| Crystal | Space group | Method | Remark | Energy of mixing from Ti2WSi2 and Zr2WSi2 in the P4/mbm structure [meV/atom] |
|---|---|---|---|---|
| Si2 Ti1 W1 Zr1 | Cmmm | r2SCAN+rVV10 | doubtful: it includes the strain energy of another functional's geometry | 26.46 |